* orthorhombic PdPtGe2 in Pmn21: DFT-PBEsol ΔHf -0.53 eV/atom
* hexagonal indium(II) telluride in P63/mmc: PBE+D3(BJ) a-axis length 4.314 angstrom, unit cell dimension c 17.59 angstrom, mass density 5.681 g cm⁻³, average nearest-neighbor distance 2.825 angstrom, average interlayer spacing 8.793 angstrom [observed: InTe (tetragonal, I4/mcm): density 6.29 g/cm³]
* trigonal TiGeCSi(11-20) in P3m1, 3.6 Å slab: DFT-PBEsol electron affinity (EA) 3.29 eV
* Y6GaB2Pb in P4/mmm: TPSS DOS near EF (about ±0.4 eV) 0.573 states/eV per atom
* trigonal InAlSeTe in P3m1, two-dimensional crystal, 1L nanosheet: optB88-vdW (remark: doubtful) ionisation energy 6.35 eV
* trigonal HfSeTe in P3m1, two-dimensional crystal, 1L nanosheet: DFT (LDA) work function Φ 4.99 eV
* cubic boron monoarsenide(1 1 0) in F-43m, 15.2 Å slab: DFT-r2SCAN surface energy per unit area 1.59 J/m2
* orthorhombic WMoS2O2 in Cmmm: DFT-r2SCAN DOS near EF (about ±0.4 eV) 0.539 states/eV per atom
* cubic Sn3SiGe4 in P-43m: revPBE (remark: doubtful: it includes the strain energy of another functional's geometry) ΔHf 0.08 eV/atom
* TiPtSe2Te2 in Cm, sheet, 2 layers: DFT (LDA) DOS near EF (about ±0.2 eV) 0.274 states/eV per atom
* orthorhombic GaAlSb2 in Pmc21: DFT-r2SCAN a-axis length 4.345 angstrom, lattice parameter b 7.512 angstrom, unit cell dimension c 7.158 angstrom, mass density 4.837 g cm⁻³, average nearest-neighbor distance 2.660 angstrom, minimum interatomic distance 2.655 angstrom
* wurtzite zinc monosulfide in P63mc: HSE06@PBE calculated electronic band gap 3.20 eV [observed: band gap 3.91 eV (2H, 2 K, gap at Gamma)]
* trigonal AlBN2(11-20) in P3m1, 8.6 Å slab: DFT-HSE06 calculated electronic band gap 3.85 eV
* monoclinic NbMoReS6 in Cm, two-dimensional crystal, thickness of 2 layers: PBE0 (remark: doubtful) electron affinity (EA) 4.17 eV
* HfZrO4 in Pc, (010) surface, 10.5 Å film: rev-vdW-DF2 (remark: doubtful: it includes the strain energy of another functional's geometry) surface energy per unit area 1.57 J/m2
* Ge7Si in Amm2, neutral Ge vacancy (site 1 of 5), 32-atom cell: DFT-PBEsol calculated HOMO-LUMO energy gap ΔEHL 0.000 eV
* monoclinic Al6AsP2Sb3(0 1 0) in Cm, 6.2 Å slab: DFT-PBEsol average nearest-neighbor distance 2.444 angstrom, film thickness (nucleus to nucleus) 4.960 angstrom, minimum interatomic distance 2.332 angstrom
* rhombohedral Al2CS in R3m, P substitutional on S (PS), 14.3% P doping: MS2 DOS near EF (about ±0.4 eV) 0.154 states/eV per atom
* alpha-germanium(II) selenide: DFT (LDA) (remark: doubtful: it includes the strain energy of another functional's geometry) ΔHf -0.20 eV/atom [observed: formation enthalpy -50.3 kJ/mol (298.15 K, fluorine combustion calorimetry)]
* cubic sodium iodide(1 1 0) in Fm-3m, 11.3 Å slab: PET-OMat-S+D3(BJ) (machine-learned potential) surface energy per unit area 0.34 J/m2
* orthorhombic HfZrN in Pmn21: PET-OMAD-S (machine-learned potential) ΔHf -1.42 eV/atom
* Ga2SeS in P3m1, sheet, 2 layers: RPBE+D3 electron affinity (EA) 3.64 eV
* L11 NiCu(10-10), 5.1 Å slab: MEAM (force field) surface energy per unit area 1.59 J/m2
* 15R-SiC in R3m: DFT (LDA) a-axis length 3.058 angstrom, unit cell dimension c 37.52 angstrom [observed: a = 3.072, c = 37.7 Å (15R, 300 K)]